Calculated properties

* Ni2GeSi (P21, no. 4), +1.2% isotropic strain within the (001) plane: DFT-PBEsol density of states within about 0.2 eV of the Fermi level 0.368 states/eV per atom, energy relative to the unstrained cell 1.639 meV/atom, mean in-plane stress, positive in tension 1.913 GPa
* ZrHf2S6, sheet: vdW-DF-cx ionization potential 6.41 eV
* rock salt hafnium(III) nitride: DFT-PBE density of states within about 0.2 eV of the Fermi level 0.309 states/eV per atom, mean Fermi velocity 10.67 10⁵ m/s, shear modulus (Hill average) 161.9 GPa, Young's modulus (Hill average) 404.8 GPa, elastic constant C11 588.7 GPa, elastic constant C12 110.6 GPa [experiment: shear modulus 141 GPa (isotropic average), Young's modulus 420 GPa (ceramic, 298 K, 5% porosity), C11 679 GPa (rock salt), C12 119 GPa (rock salt)]
* Lu2ZrN2S2 (P-6m2, no. 187): SevenNet-l3i5 (machine-learned potential) energy of formation -1.50 eV per atom